Simulation summary

Q: What does GGA-PBEsol give for BaCaO8W2 (I-4)?
A: The volume per atom is 15 Å3/atom.

Q: What does GGA-PBEsol give for BaPbNb2O6 (P4mm) (+1% biaxial strain in the (001) plane)?
A: The volume per atom is 14 Å3/atom.